HISS predicts that a (100)-oriented surface of RbNa2Bi (No. 59) (10.9 Å thick) has a computed smallest direct gap of 0.823 eV.

optB88-vdW predicts that a neutral selenium interstitial in Sr2Cu2ZrSe5 (No. 12) (vs. pure elements, 30 atoms/cell) (remark: doubtful: it includes the strain energy of another functional's geometry) has a ΔEf of 1.6 eV.

PBEsol gives a copper substitutional on nickel in Fe2IrCo2NiGa2 (No. 115) (on 1 of 4 sublattice sites) a N(E) within ~0.4 eV of EF of 0.785 states/eV per atom, a near-EF spin polarization of -50.44 % and a largest local magnetic moment (spin contribution) of 2.843 Bohr magnetons.

HSE06 gives Ba5SrSO5 (Cm) a mixing energy relative to Ba5SrO6 and Ba5SrS6 in the C2/m structure of 63.85 meV/atom.

LDA predicts that a (101)-oriented surface of tetragonal scheelite BiVO4 (No. 88) (14.0 Å thick) (remark: doubtful: it includes the strain energy of another functional's geometry) has a surface energy per unit area of 0.7 J m⁻².

HSE06+D3(BJ) gives Al2Se2S3 (No. 12) a V/N of 21 Å^3/atom.

HSE06 predicts that Al substituting for In (site 1 of 3) in ScIn3GaN5 (Imm2) (1 in 15) (remark: doubtful: it includes the strain energy of another functional's geometry) has a substitutional energy of -2.9 eV.

HSE06 gives Tl substituting for Pb (site 2 of 2) in Pb3CdTe4 (Cmmm) (1 in 12) (remark: doubtful: it includes the strain energy of another functional's geometry) a substitutional energy of 0.4 eV.

PET-OMat-S (machine-learned potential) predicts that Li6TaNb4VCo6Al6 (No. 1) has a bulk modulus K of 121 GPa.

r2SCAN+SOC predicts that a (11-20)-oriented surface of TiNb3CN3 (No. 160) (4.6 Å thick) has a WF of 3.7 eV.

HSE06 predicts that a (010)-oriented surface of Mg2Cd2HgS5 (No. 8) (8.2 Å thick) has an average nearest-neighbor distance ⟨dNN⟩ of 2.430 angstrom, a slab thickness d between the centres of the outermost atoms of 6.573 angstrom and a shortest interatomic distance of 2.368 angstrom.

r2SCAN predicts that Ti2FeIr (No. 225) has a N(E) within ~0.4 eV of EF of 0.502 states/eV per atom, a near-EF spin polarization of 43.51 % and a largest local magnetic moment (spin contribution) of 1.797 Bohr magnetons.

r2SCAN predicts that a neutral Pt interstitial in Mg3Y3PtCuAl (P3) (27-atom cell) has a N(E) within ~0.4 eV of EF of 0.616 states/eV per atom.

WC gives TaPd2 (No. 69) a N(E) within ~0.4 eV of EF of 0.538 states/eV per atom.

MACE-MPA-0 (machine-learned potential) gives Sn3TeO4Br2 (No. 38) (remark: doubtful: it relaxed to a cell whose proportions differ from the given one's by over 8%) a V/N of 21 Å^3/atom.

r2SCAN+SOC predicts that a (100)-oriented surface of SrScP (No. 129) (10.4 Å thick) has a N(E) within ~0.2 eV of EF of 0.764 states/eV per atom.

HSE06 predicts that SrAgCuGe2 (No. 22) has a N(E) within ~0.4 eV of EF of 0.288 states/eV per atom.

r2SCAN predicts that a neutral nickel interstitial in Ni3Ga7 (No. 229) (40-atom supercell, Ga-rich conditions) has a ΔEf of 1.5 eV.

r2SCAN+D3(BJ) gives an aluminum substitutional on selenium (site 2 of 2) in SeO2 (No. 26) (on 1 of 8 sublattice sites) a total spin magnetic moment of the cell of 1 Bohr magnetons and a largest local magnetic moment (spin contribution) of 0.492 Bohr magnetons.

HSE06 gives Lu2Au2In (No. 127) (remark: doubtful) a N(E) within ~0.2 eV of EF of 0.464 states/eV per atom.

PBEsol gives SrIr2Si2 (I4/mmm) a V/N of 17 Å^3/atom.

HSE06 gives Ta substituting for Nb in Ti4NbAl11 (P4mm) (1 in 4) (remark: doubtful: it includes the strain energy of another functional's geometry) a substitutional energy of 0.3 eV.

PBEsol+DMFT predicts that a (110)-oriented surface of ZrTi2Fe3 (No. 123) (6.3 Å thick) has a computed VBM–CBM gap of 0.0 eV.

r2SCAN+SOC gives a sheet of NbWSnS6 a N(E) within ~0.4 eV of EF of 0.285 states/eV per atom.

HISS predicts that the (001) surface of CuCo2As2O8 (P-1) (6.2 Å film) has a largest local magnetic moment (spin contribution) of 2.650 Bohr magnetons.

r2SCAN gives a neutral magnesium-on-aluminum antisite (12-fold site) in SrMg7Al5 (No. 8) (vs. pure elements, 26 atoms/cell) a ΔEf of 0.0 eV.

r2SCAN+rVV10 gives a neutral oxygen interstitial in NiCO5 (No. 1) (periodic cell with 35 atoms) a largest atomic shift in the host crystal of 1.153 angstrom.

rev-vdW-DF2 gives a (0001) film of Sc2Ni6Si (~11 Å thick, indexed on the ordered crystal's axes, outermost Ni replaced by Pt) a WF of 5.1 eV.

r2SCAN predicts that Ag2HgSiS3Se (Cm) has a V/N of 23 Å^3/atom.

r2SCAN predicts that a (100)-oriented surface of Ti2Co2Cu (No. 127) (10.0 Å thick) has a computed VBM–CBM gap of 0.0 eV.

r2SCAN+SOC gives a (11-20)-oriented surface of Y3N2 (No. 166) (5.2 Å thick) a WF of 2.8 eV.

rev-vdW-DF2 gives a (110)-oriented surface of SrHN (No. 107) (7.9 Å thick) (remark: doubtful: it includes the strain energy of another functional's geometry) a surface energy per unit area of 0.3 J m⁻².